Simulation summary

| Formula | Symmetry | Case | Theory | Remark | Result |
|---|---|---|---|---|---|
| Au1 Ca2 In8 | P4/mmm | (113) face | r²SCAN | - | work function φ 3.80 eV |
| Bi2 Cs2 Nb1 O12 Rb1 V2 | C2/c | (010) face | PBEsol | perhaps lowered by a distortion | specific surface energy 0.46 J/m² |
| Hf3 O12 Pb4 Ti1 | R3 | - | r²SCAN | with spin-orbit coupling | signed distance to the hull of all other phases (positive above) 36 meV atom⁻¹ |
| Ag2 Hg1 S4 Sn1 | I4̄2m | (001) face | r²SCAN+rVV10 | - | E_vac − E_VBM 5.49 eV |